Within DFT-r2SCAN, the (001) surface of Zr2NbAl (Cmcm) is found to have a vacuum work function of 4.1 eV.
Within DFT-r2SCAN, ScMg7N2 (P-3m1) is found to have a net magnetization of 0.0 μB/atom.